When FrInCu2S2 (C2/m) is calculated with DFT (PBEsol), the mean distance from the In site to its 2 nearest neighbours is 2.779 Å. We ran r2SCAN+rVV10 on InBNP (C2/m) and found that its mean distance from the In site to its 2 nearest neighbours is 2.114 Å.